Calculated properties

* m-HfO2, silver in an interstitial position (Ag_i), charge 0, spin 1/2, about C1 symmetry, nucleus: Hf with 7 O at 2.09 to 2.32 Å and 1 Ag at 2.57 Å, 2.57 Å from the atom with the most spin: HSE (remark: hardly checked against measurements for such a metal; this charge is never the stable one; the orbital term is left out, and may be large; the isotropic part lacks core polarization) Hf-177 isotropic HFCC 12.0 MHz, axial part (A∥ − A_iso)/2 of the ¹⁷⁷Hf hyperfine tensor 6.99 MHz